Calculated properties

Q: What does r2SCAN+rVV10 with HSE06 band edges give for aluminum(100) (Fm-3m) deposited on potassium tetrachloroplatinate (111) (P4/mmm) (remark: this method failed a lab check: a barrier's change between two metals on one substrate)?
A: The electron barrier is 0.598 eV and the hole barrier is 2.47 eV.

Task: estimate the r2SCAN+rVV10 with HSE06 band edges result for the titanium carbide (100)/single-layer tin monoxide contact (remark: this method failed a lab check: a barrier's change between two contacts, against spectra).
Answer: electron barrier 1.37 eV and hole barrier 2.62 eV

Task: estimate the r2SCAN+rVV10 with HSE06 band edges result for TaRu(101) (P4/mmm) deposited on cadmium telluride (100) (F-43m) (remark: this method failed a lab check: a barrier's change between two metals on one substrate).
Answer: electron barrier 0.568 eV and hole barrier 0.723 eV

Task: estimate the r2SCAN+rVV10 with HSE06 band edges result for molybdenum dioxide (10-1) (P2$_1$/c) deposited on disilicon dinitride oxide (100) (Cmc2$_1$) (remark: this method failed a lab check: a barrier's change between two metals on one substrate).
Answer: electron barrier 4.30 eV and hole barrier 2.35 eV

Task: estimate the r2SCAN+rVV10 with HSE06 band edges result for BaPd(010) (Cmcm) deposited on Si$_2$CN$_4$(100) (Aea2) (remark: this method failed a lab check: a barrier's change between two metals on one substrate).
Answer: electron barrier 3.03 eV and hole barrier 2.74 eV

In the lab, Mo on Si shows a Schottky barrier for electrons of 0.68 eV (n-type Si) and a Schottky barrier for holes of 0.42 eV (300 K).
Task: estimate the r2SCAN with HSE06 band edges result for silicon(110) contacted by molybdenum (remark: this method failed a lab check: a barrier's change between two contacts on one III–V crystal; this method failed a lab check: a barrier's change between two nitrides or other such compounds on Si or Ge).
Answer: electron barrier 0.434 eV and hole barrier 0.685 eV

Task: estimate the r2SCAN+rVV10 with HSE06 band edges result for molybdenum monoboride (001) (I4$_1$/amd) deposited on Bi$_2$Al$_4$O$_9$(010) (Pbam) (remark: this method failed a lab check: a barrier's change between two metals on one substrate).
Answer: electron barrier 0.798 eV and hole barrier 3.06 eV

Q: What does r2SCAN+rVV10 with HSE06 band edges give for vanadium(111) (Im-3m) deposited on tin disulfide (0001) (P-3m1) (remark: this method failed a lab check: a barrier's change between two metals on one substrate)?
A: The electron barrier is 0.550 eV and the hole barrier is 1.73 eV.

Task: estimate the r2SCAN+rVV10 with HSE06 band edges result for Ti$_2$AlN(0001) (P6$_3$/mmc) deposited on hafnium oxide (111) (Fm-3m) (remark: this method failed a lab check: a barrier's change between two metals on one substrate).
Answer: electron barrier 1.16 eV and hole barrier 4.27 eV

Task: estimate the r2SCAN+rVV10 with HSE06 band edges result for the tungsten(110)–zinc gallate (001) interface.
Answer: electron barrier 0.809 eV

Q: What does r2SCAN+rVV10 with HSE06 band edges give for Hf$_2$Ge(101) (I4/mcm) deposited on rubidium trisulfide (100) (Cmc2$_1$) (remark: this method failed a lab check: a barrier's change between two metals on one substrate)?
A: The electron barrier is 1.31 eV and the hole barrier is 1.08 eV.

Task: estimate the r2SCAN+rVV10 with HSE06 band edges result for P4/mmm FePt(101) on P42/mnm MgF2(101) (remark: this method failed a lab check: a barrier's change between two metals on one substrate).
Answer: electron barrier 3.38 eV and hole barrier 6.26 eV

Task: estimate the r2SCAN+rVV10 with HSE06 band edges result for nickel monoaluminide (110) (Pm-3m) deposited on zirconia(100) (Pca2$_1$), fit 2 (remark: this method failed a lab check: a barrier's change between two metals on one substrate).
Answer: electron barrier 1.20 eV and hole barrier 4.30 eV

Task: estimate the r2SCAN+rVV10 with HSE06 band edges result for molybdenum phosphide (10-10) (P-6m2) deposited on LaCuO$_2$(01-12) (R-3m) (remark: this method failed a lab check: a barrier's change between two metals on one substrate).
Answer: electron barrier 3.05 eV and hole barrier 0.771 eV

Q: What does r2SCAN+rVV10 with HSE06 band edges give for aluminum(100) (Fm-3m) deposited on silver phosphate (100) (P-43n) (remark: this method failed a lab check: a barrier's change between two metals on one substrate)?
A: The electron barrier is 0.0468 eV and the hole barrier is 1.72 eV.

Q: What does r2SCAN+rVV10 with HSE06 band edges give for Fm-3m TaC(100) on Fm-3m K2SnCl6(100) (remark: this method failed a lab check: a barrier's change between two metals on one substrate)?
A: The electron barrier is 0.275 eV and the hole barrier is 3.42 eV.

Task: estimate the r2SCAN+rVV10 with HSE06 band edges result for the Nb$_2$CS$_2$/single-layer hafnium disulfide contact (remark: this method failed a lab check: a barrier's change between two contacts, against spectra).
Answer: electron barrier 0.786 eV and hole barrier 1.27 eV

Q: What does r2SCAN+rVV10 with HSE06 band edges give for the platinum(111)/single-layer platinum ditelluride contact (remark: this method failed a lab check: a barrier's change between two contacts, against spectra)?
A: The electron barrier is 0.994 eV and the hole barrier is -0.343 eV.

Q: What does r2SCAN+rVV10 with HSE06 band edges give for Bi$_4$Se$_3$(0001) (R-3m) deposited on Y$_6$WO$_{12}$(10-11) (R-3) (remark: this method failed a lab check: a barrier's change between two metals on one substrate)?
A: The electron barrier is 1.02 eV and the hole barrier is 3.39 eV.

Task: estimate the r2SCAN+rVV10 with HSE06 band edges result for Pmmn RuB2(110) on Pnma LaInO3(100) (remark: this method failed a lab check: a barrier's change between two metals on one substrate).
Answer: electron barrier 0.994 eV and hole barrier 3.36 eV

Q: What does r2SCAN+rVV10 with HSE06 band edges give for V$_2$GaC(0001) (P6$_3$/mmc) deposited on IGZO(11-20) (R3m) (remark: this method failed a lab check: a barrier's change between two metals on one substrate)?
A: The electron barrier is -0.176 eV and the hole barrier is 3.16 eV.

Task: estimate the r2SCAN+rVV10 with HSE06 band edges result for Ni(111) on TiO2-ended SrTiO3(001) (cubic perovskite structure).
Answer: electron barrier 0.461 eV

Q: What does r2SCAN+rVV10 with HSE06 band edges give for titanium nitride (100) (Fm-3m) deposited on Zr$_2$N$_2$S(0001) (P6$_3$/mmc) (remark: this method failed a lab check: a barrier's change between two metals on one substrate)?
A: The electron barrier is -0.0351 eV and the hole barrier is 1.47 eV.

Q: What does r2SCAN+rVV10 with HSE06 band edges give for Fm-3m Al(100) on Pnma SrHfO3(010) (remark: this method failed a lab check: a barrier's change between two metals on one substrate)?
A: The electron barrier is 1.42 eV and the hole barrier is 4.32 eV.

Task: estimate the r2SCAN+rVV10 with HSE06 band edges result for iron rhodium (100) (Pm-3m) deposited on Ca$_4$P$_2$O(001) (I4/mmm) (remark: this method failed a lab check: a barrier's change between two metals on one substrate).
Answer: electron barrier 0.416 eV and hole barrier 1.62 eV

Q: What does r2SCAN+rVV10 with HSE06 band edges give for vanadium(110) (Im-3m) deposited on LaSb$_5$O$_{12}$(10-14) (R-3m) (remark: this method failed a lab check: a barrier's change between two metals on one substrate)?
A: The electron barrier is 1.07 eV and the hole barrier is 3.63 eV.

Q: What does r2SCAN+rVV10 with HSE06 band edges give for diiron boride (001) (I4/mcm) deposited on silica(001) (P4$_1$2$_1$2) (remark: this method failed a lab check: a barrier's change between two metals on one substrate)?
A: The electron barrier is 2.55 eV and the hole barrier is 5.00 eV.

Task: estimate the r2SCAN+rVV10 with HSE06 band edges result for the cobalt(0001)/single-layer tin disulfide contact (remark: the sheet didn't stay whole; this method failed a lab check: a barrier's change between two contacts, against spectra).
Answer: electron barrier 0.341 eV and hole barrier 2.12 eV

Task: estimate the r2SCAN+rVV10 with HSE06 band edges result for ScRh$_3$(100) (Pm-3m) deposited on iron diarsenide (101) (Pnnm), fit 2 (remark: this method failed a lab check: a barrier's change between two metals on one substrate).
Answer: electron barrier 0.604 eV and hole barrier 0.719 eV

Q: What does r2SCAN+rVV10 with HSE06 band edges give for cobalt(110) (Fm-3m) deposited on germanium telluride (11-20) (R3m) (remark: this method failed a lab check: a barrier's change between two metals on one substrate)?
A: The electron barrier is 0.392 eV.

Q: What does r2SCAN with hybrid band edges give for a gallium nitride channel with an amorphous SiO$_{0.8}$N$_{0.8}$ dielectric (remark: a learned potential made the glass; this method failed a lab check: barrier for electrons)?
A: The electron barrier is 3.21 eV.

Task: estimate the r2SCAN+rVV10 with HSE06 band edges result for Pnma SrNbO3(010) on P63/mmc MoSe2(0001) (remark: this method failed a lab check: a barrier's change between two metals on one substrate).
Answer: electron barrier 0.457 eV and hole barrier 0.945 eV